Simulation summary

NiInSn intermetallic [Ima2] by r²SCAN (remark: without LO-TO splitting) => highest phonon wavenumber at q = 0 (without LO–TO splitting) 194 cm-1
MgAg₂SiSe₄ [I4̄2m], -1.5% uniaxial strain along [001] by N12-SX => calculated direct gap Eg,dir 1.906 eV, strain energy per atom 0.638 meV per atom, tension-positive uniaxial stress -0.502 GPa
ReAlSi (rhenium aluminum silicide) [I4mm] by GGA-PBEsol => formation enthalpy -0.51 eV per atom
Ga₂Al₂PAs₃ [Fmm2] by GGA-PBEsol (remark: doubtful) => average electronic part of the relative permittivity 10.90, mean long-wavelength refractive index 3.302
Ga₂SbB₂P₅ [Cm], on the lattice of Ga2AlB2P5 by SOGGA11 => DOS within ~0.2 eV of EF 0.257 states/eV per atom
Na₃Sc₂AlSb₃H₃ [R3] by MS1 (remark: doubtful) => electron effective mass m* 1.29 m0
CuGaCl₄ (copper gallium chloride) [I4̄] by MACE-MPA-0 (machine-learned potential) (remark: without LO-TO splitting) => highest phonon wavenumber at q = 0 (without LO–TO splitting) 326 cm-1
In₄SiGe₃O₁₄ [P1] by GGA-PBEsol => bulk modulus K 129 GPa